Simulation summary

| formula | symmetry | case | method | remark | result |
|---|---|---|---|---|---|
| CaAl2Ge2 | P-3m1 | r2SCAN structure | r2SCAN + spin-orbit coupling + Boltzmann transport with a constant mean free path | not checked against measurements; its Fermi surface is small, so slight doping could change this greatly | orbital contribution to the transverse MR ratio (3-axis avg., B·λ = 100 T·nm) 3.9 %; orbital contribution to the transverse MR ratio (3-axis avg., B·λ = 1000 T·nm) 180 %; longitudinal orbital MR ratio [ρ(B) − ρ(0)]/ρ(0) at Bℓ = 100 T nm, three-axis mean 1.0 %; longitudinal orbital MR ratio [ρ(B) − ρ(0)]/ρ(0) at Bℓ = 1000 T nm, three-axis mean 16 % |
| SiO2(0001) (α-quartz) with a surface hydroxyl density of 9.7 nm⁻² in the form of geminal silanols | - | etch step (*O)2Si(OH)2 + H2O(g) → (*O)Si(OH)3 + *OH (H2O breaking the Si-O back bond), cell area 1.44 nm² | r2SCAN+rVV10 | this method missed its lab check on barriers | activation barrier relative to the adsorbed state 1.89 eV; ETS − E_separated reactants 1.36 eV; activation energy of the reverse reaction 1.12 eV |
| amorphous InGaZnO_x (In/Ga/Zn molar ratio 2/1/2) | - | O atom (bonded to 1 In, 1 Ga and 1 Zn; 3.01 Å from the defect) at an O vacancy holding one H (charge +1; as H on metal; the missing O was bonded to 2 In and 2 Zn; nearest metals Zn at 1.8 Å, Zn at 1.9 Å, In at 2.2 Å, In at 2.6 Å and Ga at 3.4 Å) | r²SCAN | not checked against measurements; a learned potential made the glass; without the cell's charged background, about 0.2 eV higher per unit of positive charge; with the core hole its sign may differ | O 1s binding energy shift in the initial-state approximation, relative to the O mean in the pristine film -0.17 eV; initial-state O 1s core-level shift (CLS) from the same atom's binding energy in the pristine structure 0.26 eV |
| Mo(110) (clean surface) | - | ordered monolayer of the carboxylic acid C12H24O2 (R-COOH → RCOO* + ½ H2, R = undecyl), coverage 4.09 molecules nm⁻², 2 per surface cell | rev-vdW-DF2 | not checked against measurements; a carboxylate has bent over, and binds through its carbon too | per-molecule reaction energy ΔEr (from the uncoated surface and gaseous reactant, ΔEr < 0 favorable) -3.15 eV; area-normalised energy of reaction between the uncoated substrate and the vapour (negative when exothermic) -12.9 eV/nm² |
| TiN(111) with θ(O) = 1 at the next N sites and θ(H) = 1/3 on top of the O | - | reaction OH* + BuPO3H2 → O2P(OH)Bu* + H2O (BuPO3H2 = butylphosphonic acid), supercell area of 0.93 nm² | r2SCAN+rVV10 | this method missed its lab check on barriers; from a constrained structure, not a true saddle | activation energy from the adsorbed state 2.41 eV; energy of the transition state with respect to the separated reactants 0.79 eV |
| GaN | P63mc | ordered alloy with Sc on 1 of 4 Ga sites, wurtzite structure, neutral Ga3ScN4 cell of symmetry P3m1, Sc fills whole (0001) planes, in tension along [0001], other stresses relaxed | r²SCAN | not checked against measurements; earlier instabilities weren't tested | ideal tensile strength (ITS, first local maximum in true stress) 30.5 GPa; engineering tensile strain at peak stress 15 %; relative change in theoretical tensile strength σth vs. the pure host -11.8 % |
| TaSi2 | P6222 | Si vacancy | RPBE | the same calculation in r2SCAN missed its lab check on diffusion in compounds | effective formation energy at 300 °C and exact stoichiometry 1.77 eV |
| polar o-phase (Pca21) Hf0.5Zr0.5O2 (001) film with 2 layers of metal ions and vacuum on both sides | - | polar axis along c, alternating Hf and Zr planes, 2 H2O adsorbed on each surface and 1 H⁺ transferred from the positive to the negative surface per 26 Å² cell | r2SCAN on r2SCAN+rVV10 geometries | not checked against measurements | specific surface energy (mean of both faces, relative to the crystal and free H2O at 0 K) -0.22 J m⁻²; total energy referenced to the bulk monoclinic (P21/c) crystal and isolated H2O molecules at T = 0 K -122.5 meV per cation; E_rel of the parent crystal (reference: bulk monoclinic P21/c) 55.3 meV per cation |
| hydroxylated monoclinic HfO2(-111), with 2.3 terminal OH and 2.3 bridging OH per nm² | - | band of the O-H stretch of hydrogen-bonded OH bonded to two Hf (one mode per cell) at the reacting site after the step O-H* + SiMe3(NMe2) → O-SiMe3* + HNMe2, 1.3 nm² cell | GGA-PBEsol | not checked against measurements; the product may have lower forms; rough, from few k-points | IR intensity per cell summed over both in-plane directions 2300 km/mol |
| F on O's site in amorphous InGaZnO4 | - | at an O site originally bonded to Ga at 1.89 Å, Ga at 1.89 Å, In at 2.20 Å | HSE06 (relaxed in HSE06) | a learned potential made the glass; not checked against measurements; one site in one model | Ec − ε(+/-) -0.65 eV |
| isolated Y⁰–Hg⁰ atom pair | - | Φ = V/VC, with VC the bare-nucleus Coulomb repulsion, lowest electronic state found | scalar-relativistic r2SCAN | not checked against measurements | Coulomb screening function at an internuclear distance of 0.8 Å 0.0124; Coulomb screening function at an internuclear distance of 0.9 Å 0.00853; Coulomb screening function at an internuclear distance of 1 Å 0.00592; Coulomb screening function at an internuclear distance of 1.1 Å 0.00418; Coulomb screening function at an internuclear distance of 1.2 Å 0.00299; Coulomb screening function at an internuclear distance of 1.3 Å 0.00216 |
| amorphous InGaZnO_x (In/Ga/Zn molar ratio 2/1/3) | - | Zn atom (bonded to 4 O at 1.95 to 2.02 Å), melt-quench model no. 1, without defects | HSE06 on r2SCAN geometries | such values missed their lab check; a learned potential made the glass | ⁶⁷Zn NMR quadrupolar coupling parameter C_Q 18.9 MHz |
| RhSi(011) surface process RhCl(CO)2* + H* → Rh(CO)2* + HCl* (terminating layer Si, MnP-type crystal, axis order b < a < c) | - | - | harmonic transition-state theory on optB88-vdW//rev-vdW-DF2 | the same calculation in rev-vdW-DF2 missed its lab check on barriers | lg(kf/s⁻¹) at 200 °C, site-normalised, unit coverages 0.7; lg(kf/s⁻¹) at 300 °C, site-normalised, unit coverages 3.2; lg(kf/s⁻¹) at 400 °C, site-normalised, unit coverages 5.0; log10 of the reverse rate constant in s⁻¹ at 300 °C, per site at unit coverages 6.8 |
| amorphous Ta2O5 with 4.7×10¹⁴ OH/cm² | - | reaction Hacac → acac* + H* (by O-H scission; Hacac = acetylacetone (enol)), supercell area of 1.27 nm² | r2SCAN+rVV10 | this method missed its lab check on barriers; one patch of a glass that a learned potential made; the slab has a lower form | activation energy from the adsorbed state 0.22 eV; energy of the transition state with respect to the separated reactants -1.14 eV |
| IrAl | Pm-3m | freestanding [100]-oriented nanowire, 1.85 nm in diameter,, modeled as a periodic Al30Ir30 cell of 60 atoms | PBEsol on rescaled r2SCAN geometries | - | N(EF) 0.346 states/(eV atom) |
| a parallel bilayer of MoSe2 in AbA BcB stacking | - | under a vertical pressure of 8 GPa, sites lettered from the bottom, anions in capitals | rev-vdW-DF2 with spin-orbit coupling | not checked against measurements | calculated Eg 0.65 eV |